CsCl-type zirconium cobalt, neutral Zr on the Co site, 32-atom cell, Zr-rich by r²SCAN (remark: not the ground state) -> formation energy 2.03 eV
ordered W0.75Mo0.25Se0.25Te1.75 [#156], neutral Se on the W site (site 1 of 3), 36-atom cell, from the pure elements by r²SCAN (remark: doubtful: it includes the strain energy of another functional's geometry) -> formation energy 3.14 eV